Simulation summary

reaction Sc(N(CH3)2)3(g) + 3/2 [AlCl3]2(g) + 3 H2(g) → Al3Sc(s) + 3 HCN(g) + 3 CH4(g) + 9 HCl(g)
functional: optB88-vdW//rev-vdW-DF2
remark: this method missed its lab check, putting depositions too far uphill
ΔE$_{elec}$ of reaction: 14.60 eV
ΔG$_{rxn}$ (200 °C, each gas at 1 bar): 7.45 eV
ΔG$_{rxn}$ (300 °C, each gas at 1 bar): 6.11 eV
ΔG$_{rxn}$ (400 °C, each gas at 1 bar): 4.79 eV

amorphous SiO$_{2}$ with 4.1 OH/nm², reaction O-[C3H9Si]* + AlEt3 → O-AlEt2* + [C3H9Si]Et (AlEt3 = triethylaluminium) at a full inhibitor layer of (dimethylamino)trimethylsilane (bound by SiMe3(NMe2) + H* → SiC3H9* + C2H7N; 2.8 per nm²), less one molecule per cell,, supercell area 1.45 nm², p$_{gas}$ = 10 Pa
functional: transition-state theory on ωB97M-V//r2SCAN+rVV10
remark: not checked against measurements; one patch of a glass that a learned potential made; the slab has a lower form; with estimated vibrations
log10(net TOF / s⁻¹) at 150 °C, without competing reactions: -16.3
log10(net TOF / s⁻¹) at 250 °C, without competing reactions: -13.6
log10(net TOF / s⁻¹) at 350 °C, without competing reactions: -11.8